Computed values

Formula  Symmetry  Method  Result
xifengite (Fe5Si3)  -  r2SCAN meta-GGA  unscreened free-carrier plasma energy ħω_p 1.64 eV; α_s (opaque sample) 48 %; T_lum (film thickness 10 nm) 25 %; mean imaginary dielectric constant ε₂ due to interband transitions at wavelengths of 800 to 2500 nm 32
Zn2HfSc  P4/mmm, tetragonal  r2SCAN meta-GGA  unscreened free-carrier plasma energy ħω_p 3.45 eV; minimum principal-axis bare plasma energy ħω_p,min 3.36 eV; lowest bulk plasmon energy 14.41 eV; α_s (opaque sample) 48 %; T_lum (film thickness 10 nm) 22 %; hyperbolic bandwidth 0.00 eV
AlRu5Sc2B2  P4/mbm, tetragonal  r2SCAN meta-GGA  unscreened free-carrier plasma energy ħω_p 3.85 eV; minimum principal-axis bare plasma energy ħω_p,min 2.37 eV; lowest bulk plasmon energy 22.05 eV; plasmonic FOM (−Re ε/Im ε) at 633 nm 0.05; α_s (opaque sample) 42 %; T_lum (film thickness 10 nm) 39 %
Zn3Ir2Ni  Cmmm, orthorhombic  r2SCAN meta-GGA  unscreened free-carrier plasma energy ħω_p 5.80 eV; minimum principal-axis bare plasma energy ħω_p,min 5.37 eV; lowest bulk plasmon energy 16.50 eV; plasmonic FOM (−Re ε/Im ε) at 633 nm 0.11; α_s (opaque sample) 38 %; T_lum (film thickness 10 nm) 26 %
Ru3Hf3SiP2  P-62m, hexagonal  r2SCAN meta-GGA  unscreened free-carrier plasma energy ħω_p 3.55 eV; minimum principal-axis bare plasma energy ħω_p,min 2.58 eV; lowest bulk plasmon energy 21.38 eV; α_s (opaque sample) 48 %; T_lum (film thickness 10 nm) 18 %; hyperbolic bandwidth 0.00 eV
Ni2IrTe6  C2/m  r2SCAN+rVV10  unscreened free-carrier plasma energy ħω_p 3.35 eV; minimum principal-axis bare plasma energy ħω_p,min 2.67 eV; lowest bulk plasmon energy 18.94 eV; plasmonic FOM (−Re ε/Im ε) at 633 nm 0.27; α_s (opaque sample) 39 %; T_lum (film thickness 10 nm) 25 %
Cu3GeSe3S  Cm, monoclinic  r2SCAN meta-GGA  unscreened free-carrier plasma energy ħω_p 2.95 eV; minimum principal-axis bare plasma energy ħω_p,min 2.88 eV; lowest bulk plasmon energy 18.19 eV; α_s (opaque sample) 68 %; T_lum (film thickness 10 nm) 62 %; hyperbolic bandwidth 0.00 eV
Pt2PaLaGe2  P-3m1, trigonal  r2SCAN meta-GGA  unscreened free-carrier plasma energy ħω_p 1.51 eV; minimum principal-axis bare plasma energy ħω_p,min 0.95 eV; lowest bulk plasmon energy 14.88 eV; α_s (opaque sample) 51 %; T_lum (film thickness 10 nm) 31 %; hyperbolic bandwidth 0.00 eV
Sr3In11  Immm  r2SCAN meta-GGA  unscreened free-carrier plasma energy ħω_p 4.35 eV; minimum principal-axis bare plasma energy ħω_p,min 3.99 eV; lowest bulk plasmon energy 11.01 eV; plasmonic FOM (−Re ε/Im ε) at 633 nm 0.29; α_s (opaque sample) 31 %; T_lum (film thickness 10 nm) 16 %
AgPd3Hf8  P4/mmm, tetragonal  r2SCAN meta-GGA  unscreened free-carrier plasma energy ħω_p 3.89 eV; minimum principal-axis bare plasma energy ħω_p,min 2.83 eV; lowest bulk plasmon energy 13.27 eV; α_s (opaque sample) 42 %; T_lum (film thickness 10 nm) 20 %; hyperbolic bandwidth 0.00 eV
Sn3Ga2Mg4  P-1, triclinic  r2SCAN meta-GGA  unscreened free-carrier plasma energy ħω_p 7.19 eV; minimum principal-axis bare plasma energy ħω_p,min 5.95 eV; lowest bulk plasmon energy 13.01 eV; plasmonic FOM (−Re ε/Im ε) at 633 nm 1.0; α_s (opaque sample) 22 %; T_lum (film thickness 10 nm) 22 %
SnIn11  P6/mmm, hexagonal  r2SCAN meta-GGA  unscreened free-carrier plasma energy ħω_p 8.40 eV; minimum principal-axis bare plasma energy ħω_p,min 7.78 eV; lowest bulk plasmon energy 11.20 eV; plasmonic FOM (−Re ε/Im ε) at 633 nm 2.7; α_s (opaque sample) 9 %; T_lum (film thickness 10 nm) 14 %